{"formula": "NMe3 adsorbed on bare cubic TaN(100), distorted", "case": "adsorbed as the whole molecule, 0.65 per square nanometre", "xc": "r²SCAN+rVV10", "remark": "this method missed its lab check; the thin slab distorts; the surface is metastable, as it has a lower form", "binding energy to the surface (negative if bound) [eV]": -1.44}
{"formula": "amorphous oxide with a metal composition of In:Ga:Zn = 1:2:1", "case": "Ga atom (bonded to 5 O; 3.93 Å from the defect) at interstitial H (charge +1; as a hydroxyl; nearest metals In at 2.5 Å, Ga at 2.5 Å, In at 2.6 Å, Ga at 3.0 Å and Ga at 3.0 Å)", "xc": "DFT-r2SCAN", "remark": "such values missed their lab check; a learned potential made the glass; includes a lasting rearrangement of the glass", "NQCC C_Q for Ga-71 [MHz]": 10.0, "EFG asymmetry parameter η": 0.53}
{"formula": "cubic boron arsenide", "case": "Ge(As), charge state -1, free-carrier scattering neglected, defect concentration 1 × 10²⁰ cm⁻³, T = 300 K, RTA", "xc": "PBEsol (partly with r²SCAN force constants) + T-matrix and Boltzmann transport", "remark": "the same calculation in r2SCAN missed its lab check on dopants that give free carriers; the change in the bonds probably reaches beyond the atoms calculated", "frequency below which phonons contribute 50% of κL [THz]": 5.1, "phonon mean free path (MFP) at which cumulative κ reaches 50% of the total [nm]": 540}
{"formula": "substitutional nitrogen impurity (N_O) in an amorphous oxide of Ga and Zn in the atomic ratio 1:5", "case": "former O site (4 × Zn, originally 1.82, 2.05, 2.12, 2.18 Å), EF at CB edge, vs. 1/2 N2 and 1/2 O2", "xc": "HSE06 (relaxed in HSE06)", "remark": "a learned potential made the glass; not checked against measurements, and a related check on crystals missed; one site in one model", "defect formation energy, q = +1 [eV]": 6.04, "defect formation energy, q = 0 [eV]": 4.46, "defect formation energy, q = -1 [eV]": 3.44}